| compound | symmetry | case | method | remark | result |
|---|---|---|---|---|---|
| InGaO3 | R3c | +1.6% biaxial strain in the (0001) plane | revPBE | without LO-TO splitting | highest-frequency Γ mode without LO–TO splitting 568 cm^-1 |
| ZrSiO4 | I41/amd | +1.5% uniaxial strain along [001] | DFT (PBEsol) | - | average strain perpendicular to the loading direction -0.471 % |
| CrPdOSe | Pm, No. 6 | +3% strain along [100], no Poisson relaxation | DFT-LDA | - | DOS near EF (about ±0.4 eV) 0.677 states/eV per atom; highest spin magnetic moment among all atomic sites 2.056 μ_B; strain-induced change in total energy 5.404 meV atom⁻¹; uniaxial stress (tension positive) 4.312 GPa |
| CaPd2P2 | I4/mmm, No. 139 | - | AM05 | - | wavenumber of the lowest-lying optical phonon at the Brillouin zone centre (negative if imaginary) 90.11 cm^-1 |
| ZnCd3S4 | Cm, No. 8 | [001] axis strained uniaxially by +1% | HSE06@PBE | - | computed band gap 2.27 eV |
| Ge4ScBi3Te10 | Pm | -0.75% biaxial strain in the (001) plane | PET-OMAD-S (machine-learned potential) | - | volume 30.2 Å³ per atom |
| Ba2ZrPbO6 | P4/mmm, No. 123 | - | DFT (PBE) | - | volume 15.8 Å³ per atom |
| Zn8S5Se3 | P3m1, No. 156 | - | DFT (r2SCAN) | - | volume 20.7 Å³ per atom |